First-principles data

| formula | functional | remark | result |
|---|---|---|---|
| rhombohedral germanium telluride (112̄0)/tetragonal copper aluminum disulfide (110) interface | r2SCAN+rVV10 with HSE06 band edges | - | VBO (GeTe − CuAlS₂) 1.05 eV; CBO (GeTe − CuAlS₂) -1.38 eV |
| rhombohedral magnesium titanate (011̄2)/cubic silicon (110) interface, fit 2 | r2SCAN+rVV10 | - | work of separation W_sep 1.47 J/m2; minimum distance across the interface d_min 1.70 Å; dipole-induced potential shift at the interface -1.89 eV |
| cubic ruthenium aluminide (100)/orthorhombic osmium diphosphide (101) interface | r2SCAN+rVV10 | this method failed a lab check: work of separation | work of separation W_sep 5.22 J/m2 |
| tetragonal tin (110)/orthorhombic CaAg (010) interface | r2SCAN+rVV10 | - | work of separation W_sep 1.58 J/m2; minimum distance across the interface d_min 2.94 Å; contact potential difference (CPD) 1.74 eV |